Calculated properties

Within DD-PBE0 on HSE06 geometries, Al on N's site in wurtzite AlN (space group P63mc) (charge -1, spin 1/2, about Cs symmetry, nucleus: Al with 4 N at 1.86 to 1.90 Å, 4.84 Å from the atom with the most spin, mean of 2 alike) is found to have a quadrupole coupling eQVzz/h of ²⁷Al of 2.78 MHz and a net spin on the atom (in its Voronoi cell) of 0.007 electrons.

Fe replacing Al in α-Al2O3 (charge +1, spin 1, about C1 symmetry, nucleus: Al with 6 O at 1.84 to 1.99 Å, 2.81 Å from the atom with the most spin) was studied in DD-PBE0 on HSE06 geometries, where its quadrupole coupling eQVzz/h of ²⁷Al equals -2.12 MHz and its net spin on the atom (in its Voronoi cell) equals 0.002 electrons.

Within r²SCAN on HSE06 geometries, a complex of a substitutional Al impurity and O at an interstitial site in diamond cubic Si (charge 0, spin 1/2, about Cs symmetry, nucleus: Al with 1 O at 1.69 Å and 3 Si at 2.39 to 2.55 Å, part of the defect, 2.55 Å from the atom with the most spin) (remark: this charge is never the stable one; probably depends on the cell's size; sensitive to the k-mesh) is found to have a quadrupole coupling eQVzz/h of ²⁷Al of 12.7 MHz and a net spin on the atom (in its Voronoi cell) of 0.091 electrons.

Within PBEsol on HSE06 geometries, a complex of Al replacing Si and Ge replacing Si in alpha-quartz SiO2 (charge 0, spin 1/2, about C1 symmetry, nucleus: Al with 4 O at 1.69 to 1.84 Å, part of the defect, 1.84 Å from the atom with the most spin) (remark: HSE06, which gave the structure, may spread the hole too far) is found to have a quadrupole coupling eQVzz/h of ²⁷Al of 13.3 MHz and a net spin on the atom (in its Voronoi cell) of -0.009 electrons.

Within r²SCAN on HSE06 geometries, Al replacing Zr in monoclinic ZrO2 (charge 0, spin 1/2, about C1 symmetry, nucleus: Al with 6 O at 1.86 to 2.11 Å, part of the defect, 2.11 Å from the atom with the most spin) (remark: a lower, rearranged state exists) is found to have a quadrupole coupling eQVzz/h of ²⁷Al of 5.80 MHz and a net spin on the atom (in its Voronoi cell) of -0.008 electrons.